r²SCAN gives ordered GeSe$_{0.6}$Te$_{0.4}$ (C2/m) (under 1.5 GPa) a V/N of 23.3 Å3/atom.